Computed values

amorphous SiO2 with 4.1 OH per nm², C atom (in C4H10AlO; bonded to H, O and 2 C) of reacted AlMe2(OiPr) (split into C4H10AlO (on O) and CH3 (on Si)), coverage 0.69 per nm² / r2SCAN ΔSCF on r2SCAN+rVV10 geometries (remark: its lab check passed, but had no case like this; one small patch, and a learned potential made the glass; the surface is metastable, as it has a lower form; other products may be lower) / C 1s XPS binding energy referred to the vacuum level of the surface before adsorption and calibrated to a single measured peak: 292.14 eV